[HSE06] O interstitial in amorphous InGaZnO₄, site where it relaxes to a peroxide ion in the 0 charge state, with one O coordinated to Ga at 1.95 and 2.16 Å and the other to Zn at 1.99 Å and Ga at 2.03 Å (remark: a learned potential made the glass; not checked against measurements, and a related check on crystals missed; a single hole may be bound too weakly; one site in one model; includes a lasting rearrangement of the glass): charge-state transition level (−1/−2) under the CBM = 1.42 eV, charge-state transition level (−1/−2) referenced to the VBM = 1.23 eV
[HISS] interstitial H in amorphous In-Sn-Zn oxide (In:Sn:Zn = 3:1:2), 145-atom sample no. 3 (remark: a learned potential made the glass; not checked against measurements): E_CBM − ε(+1/-1) for the lowest-energy site at each q (hydride only at q = -1) = -0.90 eV, energy separation EC − ET for the +1/-1 transition between the lowest-energy sites of the two charge states = -0.44 eV
[HSE06 (relaxed in HSE06)] single hydrogen atom at an oxygen vacancy site in amorphous In-Ga-Sn oxide, cation ratio In:Ga:Sn = 1:1:1, average over sites (remark: a learned potential made the glass; not checked against measurements; the RPA puts such levels lower in energy; some of its traps are shallow in r2SCAN, and may ionise in a larger cell; at some sites another trap is over 1 eV lower): charge-state transition level (+1/−1) under the CBM = -0.68 eV, EC − ε(+1/-1) after any downhill hop in each charge state = -0.82 eV
[HISS] interstitial O in a non-crystalline In-Ga-Zn mixed oxide (In:Ga:Zn = 2:1:3 by moles of metal), at a site where it rests at charge 0 as a peroxide ion, with O bonded to Zn at 2.01 Å, Ga at 2.13 Å, Zn at 2.39 Å, and O bonded to Zn at 1.98 Å, Zn at 2.09 Å, In at 2.50 Å (remark: a learned potential made the glass; not checked against measurements, and a related check on crystals missed; a single hole may be bound too weakly; one site in one model; includes a lasting rearrangement of the glass): charge-state transition level (−1/−2) under the CBM = 1.13 eV, charge-state transition level (−1/−2) referenced to the VBM = 1.86 eV
[HSE06] self-trapped holes (a peroxide at charge +2) in amorphous Ga-Zn oxide (Ga:Zn = 5:1), on atoms within a few Å of an O site at the VBM, initial O–Ga bond lengths 1.82, 1.86 and 1.92 Å (remark: a learned potential made the glass; not checked against measurements, and a related check on crystals missed; one site in one model): charge-state transition level (+2/0) under the CBM = 2.62 eV, charge-state transition level (+2/0) referenced to the VBM = 0.91 eV
[HSE06 (relaxed in HSE06)] interstitial O in amorphous In-Zn oxide (In:Zn = 5:1), at a site where it rests at charge 0 as a peroxide ion, with O bonded to In at 2.13 Å, In at 2.21 Å, and O bonded to In at 2.14 Å, In at 2.33 Å, In at 2.63 Å (remark: a learned potential made the glass; not checked against measurements, and a related check on crystals missed; one site in one model; includes a lasting rearrangement of the glass): charge-state transition level (0/−1) under the CBM = -0.07 eV
[HSE06] ferroelectric LiNbO₃, Si substitutional on Li (remark: the host's gap is unsure): charge-state transition level (+3/+1) under the CBM = 0.68 eV
[DD-RSH-CAM] tetragonal BaTiO3 (P4mm), interstitial Si (remark: the perfect host is probably unstable at 0 K; a lower state may be missing; this method missed its lab check): charge-state transition level (+4/+3) under the CBM = 0.04 eV
[HSE06 (relaxed in HSE06)] interstitial H in a non-crystalline Ga-Sn-Zn mixed oxide (Ga:Sn:Zn = 1:2:4 by moles of metal), average over sites (remark: a learned potential made the glass; not checked against measurements; the RPA puts such levels lower in energy): charge-state transition level (+1/−1) under the CBM = -0.32 eV, EC − ε(+1/-1) after any downhill hop in each charge state = -0.32 eV, energy below the CB edge at which the +1 and -1 charge states have equal formation energies (only the hydride counted for -1) = -0.85 eV
[HSE06] one F atom replacing one O atom in amorphous Ga-Zn oxide (Ga:Zn atomic ratio 2:1), O site, originally CN = 3 with r(O–Ga) = 1.81, 1.88 Å and r(O–Zn) = 1.99 Å (remark: a learned potential made the glass; not checked against measurements; one site in one model; one of its charges may have a lower form; includes a lasting rearrangement of the glass): charge-state transition level (+1/−1) under the CBM = -0.11 eV
[HSE06 (relaxed in HSE06)] one F atom replacing one O atom in amorphous Ga-Zn oxide (Ga:Zn atomic ratio 1:1), O site, originally CN = 3 with r(O–Ga) = 1.86, 1.87 Å and r(O–Zn) = 1.93 Å (remark: a learned potential made the glass; not checked against measurements; one site in one model; includes a lasting rearrangement of the glass): charge-state transition level (+1/−1) under the CBM = -0.04 eV
[HISS] an O vacancy in amorphous In-W-Zn oxide (In:W:Zn = 3:1:2), mean over sites (remark: a learned potential made the glass; not checked against measurements; single trapped electrons weren't searched, and may be lower in hybrids; at some sites another trap is over 1 eV lower): EC − ε(+2/0), both charge states at one site = 0.77 eV
[HSE06] O-vacancy defect in a-In-Ga-Zn-O of metal composition In:Ga:Zn = 1:1:2 (atomic), averaged over 5 sites with 2 In and 2 Zn around the O site (remark: a learned potential made the glass; not checked against measurements; the RPA puts such levels lower in energy; some of its traps are shallow in r2SCAN, and may ionise in a larger cell): EC − ε(+2/0) after any downhill hop in each charge state = 0.23 eV
[HSE06 (relaxed in HSE06)] one F atom replacing one O atom in amorphous Ga-Zn oxide (Ga:Zn atomic ratio 1:2), average over sites (remark: a learned potential made the glass; not checked against measurements; some of its traps are shallow in r2SCAN, and may ionise in a larger cell): charge-state transition level (+1/−1) under the CBM = -0.34 eV
[r²SCAN] O at an interstitial site in amorphous In-Ga oxide (In:Ga = 3:1 at. ratio), at a site where it rests at charge 0 as a peroxide ion, with O bonded to In at 2.16 Å, In at 2.25 Å, In at 2.45 Å, and O bonded to Ga at 2.01 Å, In at 2.10 Å (remark: a learned potential made the glass; not checked against measurements, and a related check on crystals missed; a single hole may be bound too weakly; one site in one model; a lower form of another sort isn't counted): charge-state transition level (−1/−2) under the CBM = 1.15 eV, charge-state transition level (−1/−2) referenced to the VBM = 0.12 eV
[HSE06] interstitial O in amorphous In-Zn oxide (In:Zn = 1:2), mean over sites (remark: a learned potential made the glass; not checked against measurements, and a related check on crystals missed; the RPA puts such levels lower in energy): charge-state transition level (0/−2) under the CBM = 0.73 eV